DFT results

- Ba2Pt7O18 (P-1): r²SCAN Pugh's ratio B/G 1.97, longitudinal wave velocity 4.95 km/s, transverse sound velocity 2.72 km/s, average sound speed v_avg 3.03 km/s, Debye temperature TD 393 K, minimum lattice thermal conductivity 1.1 W m⁻¹ K⁻¹
- Rb2Co(SO4)2·6H2O (P21/c): r2SCAN+U E_VBM − E_VBM(opposite spin) 0.32 eV, fully spin-polarised energy range at the bottom of the conduction band 0.94 eV
- YCoNi (Imma): r²SCAN average volume per atom 15.3 Å³/atom
- NaCeSeS (R3m): r2SCAN+rVV10 total magnetic moment per atom 0.25 μB/atom
- TiRuRh2 (P4/mmm): r²SCAN bulk modulus K 258 GPa
- SrPdAuGa2 (P4/nmm): r²SCAN average partial charge on strontium by Bader partitioning 1.43 e, average partial charge on palladium by Bader partitioning -1.04 e, average partial charge on gold by Bader partitioning -0.87 e, average partial charge on gallium by Bader partitioning 0.24 e
- GaSb (R-3m): r2SCAN+rVV10 me* in the ab plane 0.21 m₀, electron effective mass along the c axis 0.13 m₀; vs expt.: GaSb (phase not stated): electron mass 0.042 m_e (weighted average over directions); GaSb (zincblende, F-43m): electron mass 0.042 m_e (300 K)
- Li4MnTiO6 (C2): r2SCAN+U E_hull 6 meV per atom, density ρ 3.67 g/cm³
- SmPtSn (P-62m): r²SCAN rigidity modulus 56.2 GPa, Young's modulus 145 GPa, Poisson's ratio ν 0.29, density ρ 11.5 g/cm³, B 115 GPa, universal anisotropy index A^U 0.13
- Nb2CrSi2 (P4/mbm): r²SCAN average volume per atom 15.1 Å³/atom
- GdBiV2O8 (I-4m2): r2SCAN shifted to the HSE06 gap static index of refraction (electronic only) 2.17, high-frequency dielectric constant ε∞ 4.71, index of refraction n for 589 nm light 2.24, zero-frequency electronic birefringence Δn(0) 0.198, optical anisotropy Δn (589 nm) 0.222, Abbe coefficient 22
- YFeCo (P-6m2): r²SCAN rigidity modulus 50.9 GPa, Young's modulus 132 GPa, Poisson's ratio ν 0.30, density ρ 6.35 g/cm³, B 106 GPa, universal anisotropy index A^U 0.29
- Tl6UO6 (R-3): HSE calculated Eg (direct) 2.70 eV, calculated E_gap with SO coupling 2.54 eV, calculated spin-orbit-corrected direct band-gap energy 2.54 eV
- FeNi2Rh (I4/mmm): r²SCAN average partial charge on iron by Bader partitioning 0.60 e, average partial charge on nickel by Bader partitioning -0.05 e, average partial charge on rhodium by Bader partitioning -0.50 e
- UNiGa5 (P4/mmm): r²SCAN ε2 at 3 eV excluding the intraband (Drude) term 19, ε2 at 5 eV excluding the intraband (Drude) term 10
- Na8AmSi6O18 (R-3m): r²SCAN site-resolved magnetic moment (Am) 4.58 Bohr magnetons
- ZnNpO4 (Cmmm): r2SCAN+U n(O 2p) per atom summed over filled states 4.6, centre of gravity of the occupied O 2p states with respect to the top of the valence band -2.55 eV
- PdPtBi2 (P-3m1): r²SCAN D(EF) with spin-orbit interaction 0.49 per eV per atom
- Sc3Np(BO3)4 (R3), 237Np Mössbauer effect: r²SCAN Np isomer shift δ (vs. NpAl2) 34 mm/s
- Ni5CuZn3 (P-62m): r²SCAN Re(ε) at 633 nm -9.5, imaginary part of the dielectric function at 633 nm 16
- K2MgCuH5 (Cmc21): r²SCAN VB1–VB2 splitting 0.06 eV
- W6Mo2Cr (Fmmm): r²SCAN average volume per atom 15.4 Å³/atom
- Ra3As2S8 (P-3m1): r2SCAN+rVV10 average QTAIM atomic volume of Ra 30.6 Å³, average QTAIM atomic volume of As 13.6 Å³, average QTAIM atomic volume of S 30.3 Å³
- MnTh3N6 (Cmc21): r²SCAN absolute value of the spin moment μS at the Mn site (SOC included) 0.91 Bohr magnetons, total spin moment M_spin with spin–orbit coupling (SOC) 1.01 μB per formula unit